First-principles data

An O atom (bonded to 4 In; 3.28 Å from the defect) at an O vacancy holding one H (charge +1; as H on metal; the missing O was bonded to 2 In, 1 Ga and 1 Zn; nearest metals Ga at 1.7 Å, Zn at 2.0 Å, In at 2.6 Å, In at 2.9 Å and Ga at 3.2 Å) in low-density non-crystalline InGaZnO₄ (mass density 5.53 g/cm³) was studied in r²SCAN (remark: not checked against measurements; a learned potential made the glass; without the cell's charged background, about 0.2 eV higher per unit of positive charge; with the core hole its sign may differ), where its initial-state ΔBE(O 1s) vs. the O mean in the defect-free film equals -0.06 eV and its O 1s BE shift (initial state only, same atom, defective minus pristine) equals 0.01 eV.